Calculated properties

With HSE06, we obtain for a pair made of a Cu interstitial defect and Hf-site Sr (Cuᵢ–Sr_{Hf}) in monoclinic HfO₂ (P2₁/c, no. 14) (remark: the host may rearrange around Sr_Hf–Cu_i(-3)) a total magnetic moment in charge state -3 of 0 μB.